Calculated properties

HSE06 predicts that the Al_Zr-Al_Zr associate in monoclinic ZrO2 (charge -1, spin 1/2, about C1 symmetry, nucleus: O with 1 Al at 1.92 Å and 1 Zr at 2.22 Å, with the most spin) (remark: this charge is never the stable one) has a ¹⁷O A-tensor eigenvalue of smallest magnitude of 57.8 MHz, a ¹⁷O A-tensor eigenvalue of intermediate magnitude of 59.0 MHz, a ¹⁷O HFC principal value Aii (greatest in magnitude) of -293 MHz and a core-polarisation term of the isotropic ¹⁷O HFCC of 101 MHz.

HSE06 gives the Al_Zr-Ga_Hf associate in ZrHfO4 (space group Pc) (polar orthorhombic phase, Hf and Zr in alternate (001) planes, charge -1, spin 1/2, about C1 symmetry, nucleus: O with 1 Al at 1.98 Å, 1 Zr at 2.02 Å and 1 Hf at 2.10 Å, 2.52 Å from the atom with the most spin) (remark: this charge is never the stable one) a ¹⁷O A-tensor eigenvalue of smallest magnitude of -2.42 MHz, a ¹⁷O A-tensor eigenvalue of intermediate magnitude of -2.57 MHz, a ¹⁷O HFC principal value Aii (greatest in magnitude) of -30.8 MHz and a core-polarisation term of the isotropic ¹⁷O HFCC of 7.63 MHz.

HSE06 predicts that Tc on Al's site in α-Al2O3 (space group R-3c) (charge -1, spin 1/2, about C3 symmetry, nucleus: O with 3 Al at 1.81 to 1.98 Å and 1 Tc at 2.10 Å, 2.1 Å from the atom with the most spin, mean of 3 alike) has a ¹⁷O A-tensor eigenvalue of smallest magnitude of 2.59 MHz, a ¹⁷O A-tensor eigenvalue of intermediate magnitude of 3.22 MHz, a ¹⁷O HFC principal value Aii (greatest in magnitude) of -6.99 MHz and a core-polarisation term of the isotropic ¹⁷O HFCC of 1.54 MHz.

HSE06 predicts that Lu on Hf's site next to Ti on Hf's site in monoclinic HfO2 (space group P21/c) (charge +2, spin 3/2, about C1 symmetry, nucleus: O with 1 Ti at 2.12 Å and 2 Hf at 2.24 to 2.29 Å, with the most spin) has a ¹⁷O A-tensor eigenvalue of smallest magnitude of 25.1 MHz, a ¹⁷O A-tensor eigenvalue of intermediate magnitude of 25.6 MHz, a ¹⁷O HFC principal value Aii (greatest in magnitude) of -99.1 MHz and a core-polarisation term of the isotropic ¹⁷O HFCC of 35.7 MHz.

HSE06 gives the H_i-H_i associate in rutile TiO2 (charge 0, spin 1, about C1 symmetry, nucleus: O with 3 Ti at 1.87 to 2.03 Å, 7.12 Å from the atom with the most spin) a ¹⁷O A-tensor eigenvalue of smallest magnitude of 0.25 MHz, a ¹⁷O A-tensor eigenvalue of intermediate magnitude of 3.95 MHz, a ¹⁷O HFC principal value Aii (greatest in magnitude) of 4.92 MHz and a core-polarisation term of the isotropic ¹⁷O HFCC of -0.59 MHz.

HSE06 gives the Hf_Si-S_O associate in alpha-quartz SiO2 (space group P3_221) (charge -1, spin 1/2, about C1 symmetry, nucleus: O with 2 Si at 1.61 to 1.62 Å, 3.39 Å from the atom with the most spin) (remark: this charge is never the stable one) a ¹⁷O A-tensor eigenvalue of smallest magnitude of -11.7 MHz, a ¹⁷O A-tensor eigenvalue of intermediate magnitude of -11.8 MHz, a ¹⁷O HFC principal value Aii (greatest in magnitude) of -14.9 MHz and a core-polarisation term of the isotropic ¹⁷O HFCC of 0.42 MHz.

HSE06 gives the H_i-H_i associate in α-quartz GeO2 (space group P3_121) (charge +1, spin 1/2, about C1 symmetry, nucleus: O with 1 H at 0.98 Å and 2 Ge at 1.80 to 2.19 Å, 2.19 Å from the atom with the most spin) (remark: this charge is never the stable one) a ¹⁷O A-tensor eigenvalue of smallest magnitude of -202 MHz, a ¹⁷O A-tensor eigenvalue of intermediate magnitude of -203 MHz, a ¹⁷O HFC principal value Aii (greatest in magnitude) of -253 MHz and a core-polarisation term of the isotropic ¹⁷O HFCC of 10.2 MHz.

HSE06 gives the point defect Cu_La in hexagonal La2O3 (space group P-3m1) (charge +2, spin 1, about C1 symmetry, nucleus: O with 5 La at 2.67 to 2.78 Å and 2 O at 2.95 to 2.98 Å, with the most spin, mean of 2 alike) (remark: a lower, rearranged state exists) a ¹⁷O A-tensor eigenvalue of smallest magnitude of 43.7 MHz, a ¹⁷O A-tensor eigenvalue of intermediate magnitude of 44.0 MHz, a ¹⁷O HFC principal value Aii (greatest in magnitude) of -147 MHz and a core-polarisation term of the isotropic ¹⁷O HFCC of 54.7 MHz.

HSE06 gives Te on O's site in β-Ga2O3 (space group C2/m) (charge +1, spin 1/2, on the O site with 3 Ga at a mean 1.91 Å, about Cs symmetry, nucleus: O with 3 Ga at 1.87 to 1.97 Å, 2.74 Å from the atom with the most spin, mean of 2 alike) (remark: this charge is never the stable one) a ¹⁷O A-tensor eigenvalue of smallest magnitude of -35.9 MHz, a ¹⁷O A-tensor eigenvalue of intermediate magnitude of -36.6 MHz, a ¹⁷O HFC principal value Aii (greatest in magnitude) of -83.0 MHz and a core-polarisation term of the isotropic ¹⁷O HFCC of 12.5 MHz.

HSE06 gives the point defect Fe_Y in cubic Y2O3 (charge -2, spin 3/2, on the Y site with 6 O at a mean 2.28 Å, about C1 symmetry, nucleus: O with 4 Y at 2.23 to 2.29 Å, 3.57 Å from the atom with the most spin) a ¹⁷O A-tensor eigenvalue of smallest magnitude of 2.23 MHz, a ¹⁷O A-tensor eigenvalue of intermediate magnitude of 2.35 MHz, a ¹⁷O HFC principal value Aii (greatest in magnitude) of 3.20 MHz and a core-polarisation term of the isotropic ¹⁷O HFCC of -0.33 MHz.